MgCaZn<sub>3</sub>O<sub>5</sub> [Imm2, #44] by r²SCAN → lattice parameter along the a axis 3.330 Å, lattice constant b 3.342 Å, c-axis length 22.97 Å, mass per unit volume 4.422 g cm⁻³, mean NN distance 2.005 Å